Task: estimate the GW (G0W0 from r²SCAN) result for orthorhombic In2MoSbO8 in Cmmm.
Answer: computed least direct gap 2.63 eV, computed band gap with spin-orbit coupling 2.47 eV, quasiparticle weight at valence top 0.75 and quasiparticle weight at conduction bottom 0.75

Task: estimate the r²SCAN result for La3Cu4Zn2 in C2/m.
Answer: wavelength (dip in reflectance) 420 nm and reflectance (dip in reflectance) 41 %

Task: estimate the r²SCAN result for orthorhombic Tm5Si2Sb2 in Cmce.
Answer: reflectance (450 nm) 39 %, reflectance (550 nm) 46 %, reflectance (633 nm) 46 % and reflectance (650 nm) 46 %

Task: estimate the HSE06 result for tetragonal La2RuPdC in P4/mmm.
Answer: computed band gap 0.00 eV

Task: estimate the r²SCAN+U result for cubic Ba2YFeO6 in Fm-3m.
Answer: bulk over shear modulus 1.68, longitudinal sound speed 6.40 km/s, transverse sound speed 3.69 km/s, mean sound speed 4.09 km/s, Debye temperature 508 K and minimum lattice thermal conductivity 1.3 W/(m K)

Q: What does r²SCAN shifted to the HSE06 gap give for monoclinic Ba6Sc2Al4O15 in P2/c?
A: The refractive index at long wavelengths is 1.86, the electronic permittivity is 3.45, the refractive index at 589 nm is 1.89, the birefringence at long wavelengths is 0.023, the birefringence at 589 nm is 0.024 and the Abbe number is 44.

Task: estimate the r²SCAN+rVV10 result for (ClF2)(AsF6) in C2/c.
Answer: mean Bader charge (As) 3.26 e, mean Bader charge (Cl) 1.49 e and mean Bader charge (F) -0.59 e

Task: estimate the r²SCAN result for triclinic Fe4Ni3 in P-1.
Answer: resistivity times mean free path along worst axis 10.5 ×10⁻¹⁶ Ω m² and spin polarisation of current 75 %